Calculated properties

At the BEEF-vdW level, ZrNi$_6$Ge$_6$ in #162 shows a density of states within about 0.4 eV of the Fermi level of 0.622 states/eV per atom.

According to DFT (PBEsol), Fr$_2$HgF$_2$Cl$_2$ in #139 has a bulk modulus of 19 GPa.

According to vdW-DF3-opt2, the YTaN$_2$O(010) surface in #26 (12.2 Å film) has an electron affinity of 3.17 eV.

According to HISS, As substituting for Se (site 1 of 5) in a sheet of Ga8Te3Se5 (6.67% As) (remark: doubtful) has an electron affinity of 5.08 eV.

At the evGW0@r²SCAN level, SnGeSi$_8$ in #8 shows a computed band gap of 0.84 eV.

At the hybrid DFT (HSE06) level, the FeNi$_2$(001) surface in #63 (8.7 Å film) shows a computed band gap of 0.00 eV.

According to DFT (r2SCAN), neutral Al$_{\mathrm{Ni}}$ in Ru$_2$CoNi$_2$Al$_5$ in #123 (40-atom cell) (remark: doubtful: the result may have an error that comes from the set-up or the analysis) has a mean outward shift of the defect site's first shell of neighbours of 0.045 Å.

At the CAM-B3LYP level, Sb$_{\mathrm{Bi}}$ in BVO in #5 (1 in 4) shows a computed widest gap near the Fermi level of 6.851 eV and a computed gap between filled and empty levels of 6.851 eV.